Zn at the Σ5 (001) twist grain boundary in fcc Rh (A = 0.72 nm² per solute) was studied in RPBE (remark: the same calculation in r2SCAN missed its lab check), where its segregation energy at the most stable site, relative to a substitutional site in bulk Rh (negative = favorable segregation) equals -0.21 eV.